Q: What does MACE-MPA-0 (machine-learned potential) give for Cd2La2CuAgP4 (space group Cm) (on the lattice of Mg2La2CuAgP4)?
A: The min. optical phonon freq. at Γ (imag. as negative) is 66.08 1/cm.

Q: What does HSE06 give for the Mo-Pt compound MoPt₂ (space group Immm) (ε = -3% along [010], all other strain components zero)?
A: The min. optical phonon freq. at Γ (imag. as negative) is 124.1 1/cm.

Task: estimate the r2SCAN+D3(BJ) result for bismuthinite (Bi2S3) (space group Pnma) (+1.5% biaxial strain in the (100) plane, other dimensions held).
Answer: min. optical phonon freq. at Γ (imag. as negative) 14.37 1/cm

Q: What does MACE-MPA-0 (machine-learned potential) give for RbLiCd₃O₄ (rubidium lithium cadmium oxide) (space group Cm)?
A: The min. optical phonon freq. at Γ (imag. as negative) is 54.22 1/cm.